Q: What does HSE06 ΔSCF on r²SCAN+rVV10 geometries give for a surface Ti atom (bonded to 4 O and F, and to I of the adsorbate; 1.7 Å below the adsorbate-free surface's top heavy atom) beside reacted SiH2I2 (split into FH2ISi (with F from the slab, with no bond to the surface) and I (on Ti)) on fluorinated anatase TiO2 (101) with 5.2 terminal F per nm² plus 5.2 bridging F per nm² (surface concentration Γ = 0.86 nm⁻²) (remark: its lab check passed, but had no case like this; other products may be lower; less sure, as electrons probably drifted into a level that the hole pulls down; less sure for a transition metal in a compound)?
A: The Ti 2p3/2 binding energy shift relative to the substrate peak is -0.56 eV.

Task: estimate the r²SCAN ΔSCF on r²SCAN+rVV10 geometries result for a surface Ti atom (bonded to 5 N, and to I of the adsorbate; level with the adsorbate-free surface's top heavy atom; one of 4 alike) beside intact adsorbed SiI4 on bare, unpassivated (100) TiN (surface concentration Γ = 0.86 nm⁻²) (remark: its lab check passed, but had no case like this; partly dissociated, with a bond stretched by over 18%; at best metastable, as a reacted form is lower).
Answer: Ti 2p3/2 binding energy shift relative to the substrate peak 0.34 eV, initial-state contribution to the substrate-referenced titanium 2p3/2 binding-energy shift 0.43 eV and Ti 2p3/2 final-state shift vs. the substrate line -0.09 eV

Q: What does r²SCAN ΔSCF on r²SCAN+rVV10 geometries give for a Ti atom (bonded to 4 F, and to 2 Si of the surface) of intact adsorbed TiF4 on bare C54-TiSi2(001) (coverage 0.64 per nm²) (remark: not checked against measurements; the thin slab distorts; the surface is metastable, as it has a lower form; less sure for a transition metal in a compound)?
A: The XPS chemical shift of Ti 2p3/2 vs. Ti bonded to 4 F in TiF4(g) (adsorbate-free surface work function added) is -8.02 eV, the initial-state Ti 2p3/2 binding energy shift (vs. Ti bound to 4 F in gaseous TiF4, work function of the adsorbate-free surface added) is -2.50 eV and the final-state (FS) term of the Ti 2p3/2 CLS (ref. Ti bound to 4 F in TiF4 gas, adsorbate-free surface WF added) is -5.52 eV.